formula	space group	case	method	remark	result	measured
monoclinic W$_5$Mo$_2$	C2/m, #12	(110) surface, d$_{slab}$ = 4.3 Å	vdW-DF-C09	-	DOS within ~0.2 eV of E$_F$ 1.033 states/eV per atom	-
ScSe	-	(001)-oriented film, thickness ≈ 8 Å, Mn substituted for the outermost Sc	DFT-PBE	-	work function 4.02 eV	-
θ-TaN	P-6m2, #187	(11-20) surface, d$_{slab}$ = 7.3 Å	PW91	-	computed E$_{gap}$ 0.00 eV	bulk TaN (ε, hexagonal B35): band gap 0 eV (a metal, no gap)
WSeTe	P-3m1	sheet, 1 layer	rSCAN	doubtful	ionization energy 5.55 eV	-
orthorhombic PbSnS$_2$	Pmc2$_1$, #26	(110) surface, d$_{slab}$ = 8.9 Å	DFT-PBE	-	surface energy γ 0.21 J/m^2	-
orthorhombic In$_2$GaAsSb$_2$	Imm2, #44	(010) surface, d$_{slab}$ = 13.5 Å	DFT-PBEsol	doubtful: it includes the strain energy of another functional's geometry	surface energy γ 0.47 J/m^2	-
hexagonal PdAu	P-6m2, #187	(11-20) surface, d$_{slab}$ = 5.6 Å	DFT-PBEsol	-	surface energy γ 1.61 J/m^2	-
orthorhombic ordered In$_{0.4}$Ga$_{0.4}$Al$_{0.2}$P	Imm2, #44	(010) surface, d$_{slab}$ = 4.0 Å	TPSS	-	EA 3.62 eV	-